When the (100) surface plane of ZrRh2 in Pnma (8.3 Å film) is calculated with r2SCAN, the work function is 3.89 eV. When Cs2Po5 in C2/m is calculated with PBEsol (remark: without LO-TO splitting), the maximum zone-center phonon frequency (no LO-TO splitting) is 88 1/cm. When the (001) surface plane of LaPdSn2 in Cmcm (9.3 Å film) is calculated with r2SCAN, the surface formation energy is 0.84 J m⁻². We ran PBEsol on the neutral Ga vacancy (13-fold site) in IrGa2 in P-62m (27-atom cell, Ga-rich) and found that its energy of formation is 1.17 eV. When Te-site Sb (next to 1 Ag, 1 Cu and 2 In) in Ag3CuIn4Te8 in P-4 (1 in 16) is calculated with r2SCAN, the energy of substitution is 1.07 eV. We ran rSCAN on a neutral Sn-on-Te antisite (site 2 of 3) in Sn4GeTe5 in C2/m (30-atom cell, from the pure elements) (remark: doubtful: it includes the strain energy of another functional's geometry) and found that its energy of formation is 1.20 eV. We ran r2SCAN on Sn-site As (8-fold site) in La2Rh4AgSn3 in C222 (1 in 9) and found that its density of electronic states g(E) within roughly 0.4 eV on either side of the Fermi level is 0.582 states/eV per atom. We ran PBEsol on Pd5AuIn6 in P2/m and found that its ΔHf is -0.46 eV/atom. When Al-site Li in Pt2CuAl in P4/mmm (12.5% Li) is calculated with r2SCAN, the density of electronic states g(E) within roughly 0.4 eV on either side of the Fermi level is 0.246 states/eV per atom. When the (010) surface plane of Rb2Cd2OSe2 in C2/m (6.4 Å film) is calculated with PBEsol, the surface formation energy is 0.42 J m⁻². When Ca2CoCuO4 in Cmmm is calculated with HSE06 (remark: doubtful), the maximum spin magnetic moment on a single atom is 2.668 μB. When the (100) surface of FrGaSSe in P-1 (11.1 Å film) is calculated with HLE16, the calculated smallest direct gap is 3.212 eV. We ran r²SCAN+SOC on the neutral Al vacancy (next to 4 Al, 4 Nb and 4 Ni) in NbMoNi2Al4 in P-4m2 (32-atom cell) and found that its density of electronic states g(E) within roughly 0.4 eV on either side of the Fermi level is 0.786 states/eV per atom. We ran PBEsol on the (010) surface plane of Ti2Mo2CN in Imm2 (4.2 Å film) and found that its surface formation energy is 2.17 J m⁻². We ran MACE-MPA-0+D3(BJ) (machine-learned potential) on Ba4BO7 in P1 (far pair) (remark: doubtful: the cell, or its vacuum, may be too small for this result) and found that its pair interaction energy (negative = attractive) is 0.272 eV. We ran LDA on Sc2AsSb in R-3m and found that its density of electronic states g(E) within roughly 0.4 eV on either side of the Fermi level is 0.222 states/eV per atom. When the (0001) surface plane of Ta4Mo in R-3m (14.1 Å film) is calculated with MS0, the work function is 3.60 eV. When the (11-20) surface plane of Pb2SnS2Te in P-3m1 (6.4 Å film) is calculated with r2SCAN, the work function is 4.02 eV. When a (10-11) film of AlP3 (about 10 Å thick) is calculated with r2SCAN, the EA is 3.86 eV. When Li3Ta3O8N in P1 (far pair) is calculated with PBE0, the calculated maximum bandgap in the neighbourhood of the Fermi energy is 3.696 eV, the calculated energy separation between the highest filled and lowest empty states is 3.696 eV, the total spin magnetic moment of the cell is 2 μB and the maximum spin magnetic moment on a single atom is 1.135 μB. When the (001) surface plane of ScW in P4/nmm (7.5 Å film) is calculated with HSE06, the density of electronic states g(E) within roughly 0.2 eV on either side of the Fermi level is 0.620 states/eV per atom. We ran HSE06+D3(BJ) on Te substituting for Cl (site 1 of 3) in Ru2Cl5Br in Amm2 (1 in 20) (remark: doubtful: it includes the strain energy of another functional's geometry) and found that its energy of substitution is 0.85 eV. When CdHg4S5 in Cm is calculated with Stillinger-Weber (force field), the bulk modulus K is 67 GPa. When the neutral As vacancy (site 3 of 4) in Zr7As4 in P-1 (44-atom cell, Zr-rich) is calculated with PET-OMAD-S (machine-learned potential), the energy of formation is 1.35 eV. We ran HSE06 on SrAg2GeS4 in I222 and found that its strong optical absorption onset E_onset at 10 μm⁻¹ is 3.567 eV, its reflectivity R(λ = 589 nm) is 17.84 %, its refractive index at 589 nm is 2.462, its k at 589 nm is 0.003, its refractive index at 193 nm is 2.639 and its k at 193 nm is 1.329. When the (100) surface of Mg4ScSe5 in I4/mmm (3.8 Å film) is calculated with PBEsol, the density of electronic states g(E) within roughly 0.2 eV on either side of the Fermi level is 0.762 states/eV per atom. We ran HSE06 on Ti3Si2 in P4/mbm (remark: doubtful: it includes the strain energy of another functional's geometry) and found that its ΔHf is -0.83 eV/atom. When Al5N3As2 in C2 is calculated with PET-MAD-S 1.6 (machine-learned potential), the average volume per atom is 14.3 Å³ per atom. When the (010) surface of Cd5Se3Te2 in R3m (8.8 Å film) is calculated with SOGGA, the ionisation energy is 5.45 eV. When BeB2C2 in Pmmn is calculated with r2SCAN, the cell length a is 5.414 Å, the unit-cell edge length b is 6.134 Å and the lattice constant c is 4.683 Å. We ran PBEsol+D3 on the (110) surface of Mg2SSe in I-42d (12.3 Å film) and found that its ionisation energy is 6.15 eV. We ran r2SCAN on CaAu3Zn3 in P6_3/m and found that its average volume per atom is 18.3 Å³ per atom.